A surface W atom (bonded to 10 W, and to O and Si of the adsorbate; 0.1 Å above the adsorbate-free surface's top heavy atom) beside intact adsorbed Si(OEt)4 on adsorbate-free W(110) (at a coverage of 0.88/nm²) was studied in PBEsol ΔSCF on r2SCAN+rVV10 geometries (remark: its lab check passed, but had no case like this; partly dissociated, with a bond stretched by over 18%; at best metastable, as a reacted form is lower), where its W 4f7/2 BE (vs. E_F, one-point calibration to experiment) equals 31.27 eV and its ΔBE(W 4f7/2) vs. the substrate peak equals -0.12 eV.